| formula | symmetry | theory | remark | energy of mixing from VNb and ZrNb in the Fd-3m structure [meV/atom] |
|---|---|---|---|---|
| Nb$_{6}$VZr$_{5}$ | #44 | r2SCAN+D3(BJ) | doubtful: it includes the strain energy of another functional's geometry | 6.851 |